DFT results

compound & space group & method & remark & ω$_{max}$(Γ) [cm⁻¹] \\
\hline
HfTiN$_{2}$ & P4/nmm & DFT-PBE & without LO-TO splitting & 612 \\
Fe$_{4}$Ni & I4/mmm & PET-OMat-S (machine-learned potential) & without LO-TO splitting & 280 \\